Simulation summary

| Crystal | Case | Method | Remark | Built-in voltage V_bi (top minus bottom electron barrier, D = 0) [V] |
|---|---|---|---|---|
| zero-bias MIM junction of FE Hf0.5Zr0.5O2(001) (Pca2_1) with W(110) on both sides | 8 cation planes thick, ordered alloy, bcc W strained to fit the film, abrupt single-domain model, polarization counted from cubic fluorite, with Zr in place of all the outermost cations at its top interface | TASK on r2SCAN+rVV10 geometries | not checked against measurements; such voltages were far off in lab checks, mostly with the wrong sign | 0.04 |
| Mo(110)/wz-Al0.67Sc0.33N(0001)/Mo(110) heterostructure under short-circuit conditions | 8 cation planes thick, ordered alloy with zigzag chains of the rarer cation, bcc Mo strained to fit the film, abrupt single-domain model, with 1 N removed and 1 O added for each outermost cation at its top interface | TASK on r2SCAN+rVV10 geometries | not checked against measurements; such voltages were far off in lab checks, mostly with the wrong sign | -0.26 |
| short-circuited CoSi2(001)/Hf0.5Zr0.5O2(001)/CoSi2(001) capacitor with a ferroelectric Pca2_1 film and Si-terminated electrodes | 8 cation planes thick, ordered alloy, fluorite-type CoSi2 strained to fit the film, abrupt single-domain model, polarization counted from cubic fluorite, with 1/2 H added for each outermost cation at its top interface | LDA on r2SCAN+rVV10 geometries | not checked against measurements; the electrode is strained by up to 5.1%; such voltages were far off in lab checks, mostly with the wrong sign | -0.27 |
| shorted capacitor of wurtzite Al0.67Sc0.33N (0001) on Mo(110) and under Ru(0001) | 8 cation planes thick, ordered alloy with zigzag chains of the rarer cation, bcc Mo and hcp Ru strained to fit the film, abrupt single-domain model | r2SCAN+rVV10 | not checked against measurements; such voltages were far off in lab checks, mostly with the wrong sign | 0.37 |
| ferroelectric orthorhombic (Pca2_1) Hf0.5Zr0.5O2(111) sandwiched between short-circuited Rh(111) electrodes | 6 cation planes thick, ordered alloy, fcc Rh strained to fit the film, abrupt single-domain model, polarization counted from cubic fluorite, with 1 O added for each outermost cation at its top interface | LDA on r2SCAN+rVV10 geometries | not checked against measurements; such voltages were far off in lab checks, mostly with the wrong sign | 0.58 |
| a shorted capacitor of wurtzite Al0.67Sc0.33N (0001) between Ti-ended TiN(111) electrodes | 8 cation planes thick, ordered alloy with zigzag chains of the rarer cation, rock-salt TiN strained to fit the film, abrupt single-domain model, with Sc in place of all the outermost cations at its top interface | PBEsol on r2SCAN+rVV10 geometries | not checked against measurements; the electrode is strained by up to 5.6%; carriers spilled into the film in r2SCAN+rVV10, so barriers and fields reflect a pinned band edge, not the interface; such voltages were far off in lab checks, mostly with the wrong sign | -0.63 |
| zero-bias MIM junction of FE ZrO2(001) (Pca2_1) with Mo(110) on both sides | 8 cation planes thick, bcc Mo strained to fit the film, abrupt single-domain model, polarization counted from cubic fluorite, with 1/2 O added for each outermost cation at its top interface | RPBE on r2SCAN+rVV10 geometries | not checked against measurements; such voltages were far off in lab checks, mostly with the wrong sign | -0.11 |
| (001)-oriented polar orthorhombic Hf0.5Zr0.5O2 (space group Pca2_1) between short-circuited titanium-terminated TiN(111) electrodes | 8 cation planes thick, ordered alloy, rock-salt TiN strained to fit the film, abrupt single-domain model, polarization counted from cubic fluorite, with Nb in place of all the outermost cations and 1/2 O added for each outermost cation at its top interface | PBEsol on r2SCAN+rVV10 geometries | not checked against measurements; such voltages were far off in lab checks, mostly with the wrong sign | 0.84 |